DFT results

ordered Hg0.25Cd0.75Te in P-4m2, No. 115; DFT-PBEsol; bulk modulus 42 GPa
TiNbSbO6 in P-1, No. 2; DFT-r2SCAN; energy of formation -2.64 eV per atom
Sc5Ga2Sb in Cmcm; DFT-r2SCAN; density 4.66 g/cm³; energy above competing phases -17 meV/atom; cohesive energy 4.30 eV/atom; states at Fermi level 0.48 per eV per atom
ordered MgGe0.5Si0.5P2 in I-4, No. 82; DFT-HSE06; theoretical band gap 2.10 eV
LiInO2 in I41/amd; DFT-r2SCAN; depth of the self-trapped hole's level 1.34 eV; hole self-trapping energy 0.25 eV
Ag3SnTe4 in I-42m, No. 121, (103) surface; r²SCAN+rVV10; work function 5.16 eV
ordered Mg0.0625Hg0.4375Zn0.5S in P1, No. 1, (13-4) surface; DFT-r2SCAN; surface energy 0.34 J/m²
orthorhombic distrontium silicide in Pnma, No. 62; r²SCAN+rVV10; shear modulus 19 GPa; Young's modulus 48 GPa
HgGa4Sb4Te in R3m, (11-20) surface; DFT-r2SCAN; ionization potential 4.84 eV
Ag3CuS2 in I41/a, (100) surface; DFT-r2SCAN; surface energy 0.33 J/m²
K2CdTe2 in Ibam, neutral Cd vacancy, Cd-rich; r²SCAN+rVV10; defect formation energy 2.44 eV
wurtzite cadmium(II) telluride; r²SCAN+rVV10; energy of formation -0.51 eV per atom [measured: CdTe (β, F-43m): formation enthalpy -100 kJ/mol]
barium hypomanganate (Ba3Mn2O8) in R-3m, No. 166; DFT-HSE06; net moment 0.00 μB per atom
Li3PS4 in I-42m; DFT-r2SCAN; shear modulus 15 GPa; Young's modulus 40 GPa [measured: Li3PS4 (amorphous): Young's modulus 17 GPa (75Li2S-25P2S5 glass, approximate, compression stress-strain curve)]
BaCu3Ga2 in Cmcm, No. 63; DFT-r2SCAN; bulk modulus 72 GPa
Hf6Pt7Al16 in Fm-3m, No. 225; DFT-r2SCAN; bulk modulus 161 GPa
LuGaO3 in P63cm, No. 185; r²SCAN+rVV10; volume 11.8 Å³ per atom
hafnium(IV) selenide (HfSe2) in P-3m1, No. 164, bromine-on-selenium substitution (BrSe); a hydrogen-like model (on r²SCAN+rVV10's band mass) (remark: a hydrogen-like estimate); defect's donor level by HSE06, below the conduction-band bottom 0.01 eV; defect's deepest level by HSE06, from the nearer band edge 0.01 eV
EuZnIn3 in I4mm, No. 107; r²SCAN+rVV10 (remark: the magnetic order is undecided); net moment 0.00 μB per atom
Sr2Ge2Se5 in P21/c; DFT-r2SCAN; bulk modulus 33 GPa
RbSnTe2 in I4/mcm, No. 140; DFT-r2SCAN; energy of formation -0.67 eV per atom
B2CS in I-42d, No. 122; r²SCAN+rVV10; volume 8.8 Å³ per atom
La9Co2Pb3 in P-3m1, No. 164; DFT-r2SCAN; shear modulus 21 GPa; Young's modulus 53 GPa
W17O47 in P2/m; DFT-r2SCAN (remark: the magnetic order is undecided); net moment 0.00 μB per atom
ScGa2 in Cmmm, No. 65, (010) surface; DFT-r2SCAN (remark: on (010), O next to Sc, H to Ga and Sc); barrier to splitting adsorbed H2O in r2SCAN 0.74 eV; energy of H2O's fragments side by side in r2SCAN -1.13 eV; transition-state energy for splitting H2O in r2SCAN -0.125 eV
Ni5Be3 in P4/mmm, No. 123; DFT-r2SCAN; energy of formation -0.33 eV per atom
Ta4GaC2 in Cmcm, No. 63; DFT-PBEsol; net moment 0.00 μB per atom
W2CuAl5 in P-4m2, No. 115; DFT-PBEsol; volume 14.3 Å³ per atom
Hf3ZnC2 in P63/mmc, (0001) surface; the study of adsorption in HSE06+D4 (starting from r²SCAN's structures); adsorption energy of H by HSE06+D4 -1.65 eV; adsorption energy of N by HSE06+D4 -3.13 eV; adsorption energy of H less that of N by HSE06+D4 1.48 eV
Nd5Ni2Bi in I4/mcm, (102) surface; DFT-r2SCAN; surface energy 0.88 J/m²
TeS4O14 in P21/c, No. 14; DFT-r2SCAN; energy of formation -1.17 eV per atom
Hf15TcO32 in Cm, No. 8; DFT-r2SCAN; bulk modulus 245 GPa